Calculated properties

With rev-vdW-DF2//r2SCAN+rVV10, we obtain for the removal of one surface atom as NH3(g) on GaN(10-10):NH₂,H (one NH₂ per top Ga, one H per top N) + 2.0 HCl nm⁻² (0.99 nm² cell) (remark: not checked against measurements; an upper bound) an energy cost of removal at the easiest site found, with any ligands abstracted from the surface of 0.99 eV.

With r2SCAN+rVV10, we obtain for the removal of one surface atom as SiF2(g) on initially bare Si(111)-(2×2) adatom–rest-atom surface after adsorption of 7.8 HF per nm² (1.53 nm² cell) (remark: not checked against measurements; a rebuilt layer, which a real surface needn't reach; an upper bound) an energy cost of removal at the easiest site found, with any ligands abstracted from the surface of 1.69 eV.

With HSE06//r2SCAN+rVV10, we obtain for the removal of one surface atom as GeH2(g) on monolayer H-terminated Ge(111) (one H per top Ge atom) after uptake of a further 1.6 H atoms per nm² (1.25 nm² cell) (remark: not checked against measurements; a rebuilt layer, which a real surface needn't reach; an upper bound) an energy cost of removal at the easiest site found, with any ligands abstracted from the surface of 3.52 eV.

Calculations on the removal of one surface atom as InBr3(g) on initially bare InP(110), after adsorbing 2.7 Br per nm² (1.47 nm² cell) with r2SCAN+rVV10 (remark: not checked against measurements; a rebuilt layer, which a real surface needn't reach; an upper bound) yield an energy cost of removal at the easiest site found, with any ligands abstracted from the surface of 5.22 eV.

With r2SCAN+rVV10, we obtain for the removal of one surface atom as TaO2(g) on O adsorbed on clean cubic TaN(100), coverage 5.2 nm⁻² (0.77 nm² cell) (remark: not checked against measurements; a rebuilt layer, which a real surface needn't reach; an upper bound; r2SCAN+rVV10's magnetism here may be an artefact; the starting surface has a lower form) an energy cost of removal at the easiest site found, with any ligands abstracted from the surface of 9.54 eV.

Calculations on the removal of one surface atom as ZrF4(g) on restructured clean m-ZrO₂(001) after adsorption of 16.8 HF molecules per nm² (1.07 nm² cell) with rev-vdW-DF2//r2SCAN+rVV10 (remark: not checked against measurements; a rebuilt layer, which a real surface needn't reach; an upper bound) yield an energy cost of removal at the easiest site found, with any ligands abstracted from the surface of 2.55 eV.

With RPBE//r2SCAN+rVV10, we obtain for the removal of one surface atom as WF6(g) on initially bare W(100), after adsorbing 20.0 F per nm² (0.80 nm² cell) (remark: not checked against measurements; a rebuilt layer, which a real surface needn't reach; an upper bound; r2SCAN+rVV10's magnetism here may be an artefact) an energy cost of removal at the easiest site found, with any ligands abstracted from the surface of -1.24 eV.